Computed values

1. Cu<sub>3</sub>PO<sub>4</sub> (copper(I) phosphate) [I-42m, no. 121], negative charge carriers (e⁻): r2SCAN with spin–orbit coupling (remark: The undoped crystal's own electrons and holes change the coefficient by 10 μV/K or more up to 10²⁰ per cm³ at 300 K, up to 10²⁰ at 600 K and up to 10²⁰ at 900 K, and the second set's often at heavier doping and lower temperature too. Those values hang on the overlap, and on giving electrons and holes the same relaxation time. r2SCAN can close a real gap. HSE06 gives these bands a gap of 1.26 eV) thermoelectric power at 900 K and a carrier density of 1e+18 cm⁻³ -49 uV/K, thermoelectric power at 900 K and a carrier density of 1e+19 cm⁻³ -49 uV/K, thermoelectric power at 900 K and a carrier density of 1e+20 cm⁻³ -51 uV/K, thermoelectric power at 900 K and a carrier density of 1e+21 cm⁻³ -47 uV/K
2. RbB<sub>5</sub>O<sub>6</sub>(OH)<sub>4</sub>·2H<sub>2</sub>O [Aea2, no. 41]: r2SCAN and r2SCAN+rVV10 largest ω<sub>LO</sub> among the polar modes 3551 cm^-1
3. ordered ZnTe<sub>0.5</sub>Se<sub>0.5</sub> [P3m1, no. 156], p-type carriers: HSE06 with spin–orbit coupling maximum power factor divided by relaxation time at 300 K 3.5 ×10¹⁰ W/(m K² s), maximum power factor divided by relaxation time at 600 K 9.9 ×10¹⁰ W/(m K² s), maximum power factor divided by relaxation time at 900 K 18 ×10¹⁰ W/(m K² s)
4. MnSc<sub>2</sub>Se<sub>4</sub> [C2/m, no. 12]: DFT-r2SCAN one-dimensional r.m.s. amplitude of vibration of manganese atoms at 0 K 0.053 Å, one-dimensional r.m.s. amplitude of vibration of scandium atoms at 0 K 0.047 Å, one-dimensional r.m.s. amplitude of vibration of selenium atoms at 0 K 0.042 Å